Calculated properties

Calculations on monoclinic Se (space group C2/m) (at 1 GPa) with PBE yield an avg. Fermi velocity vF of 5.722 10⁵ m/s. Calculations on monoclinic NaLiGe2Ta2O10 (space group C2) (at 4 GPa) with HSE06@PBE yield a calculated energy band gap of 5.40 eV. Calculations on orthorhombic intermetallic IrCu3Al8 (space group C222) (+2% biaxial strain in the (001) plane) with PBE yield a calculated energy band gap of 0.00 eV. With rev-vdW-DF2, we obtain for In2NP (space group P-3m1) a heat of formation of 0.36 eV/atom. Calculations on hexagonal tungsten nitride WN (space group P63/mmc) with PBEsol yield a ρ of 16.39 g/cm³, an average nearest-neighbor distance ⟨dNN⟩ of 2.161 angstrom, a lattice parameter a of 2.836 angstrom, a c of 11.51 angstrom and an average of the 6 shortest interatomic distances from the W site of 2.180 angstrom. In experiments on WN (phase not stated), the density is 15940 kg/m³. Calculations on trigonal lead zinc iodide Pb2ZnI6 (space group P3m1) with SevenNet-l3i5+D3(BJ) (machine-learned potential) yield a V/N of 37.5 Å^3/atom. Calculations on rhombohedral scandium indium gallium nitride Sc2InGa2N5 (space group R-3m) (on the lattice of Sc2InAl2N5) with PBE yield an electron effective mass m* of 0.46 m_0. With GLLB-SC, we obtain for chalcopyrite NaPN2 (-2.4% biaxial strain in the (001) plane, other dimensions held) an electron effective mass m* of 0.81 m_0.